Simulation summary

Compound & Space group & System & Functional & Remark & Result \\
\hline
FeNiPt2(100) & I-4m2, No. 119 & 5.6-Å-thick slab & AM05 & doubtful: it includes the strain energy of another functional's geometry & surface energy per unit area 2.54 J/m² \\
CrHf2Mn3 & R-3m, No. 166 & - & PBEsol & - & density of states N(E) averaged over approximately E_F ± 0.4 eV 1.025 states/eV per atom; degree of spin polarisation around E_F 20.50 %; largest local spin magnetic moment μ_spin 0.853 Bohr magnetons \\
Rh6Ti5V(001) & Immm, No. 71 & 12.1-Å-thick slab & vdW-DF3-opt1 & - & density of states N(E) averaged over approximately E_F ± 0.2 eV 0.936 states/eV per atom \\
Cs2F4OTe & Cmcm, No. 63 & Bi dopant on a Te site (Bi_Te), site fraction 1/4 & r2SCAN+D3(BJ)-ATM & - & total magnetic moment per cell 1 Bohr magnetons; largest local spin magnetic moment μ_spin 0.886 Bohr magnetons \\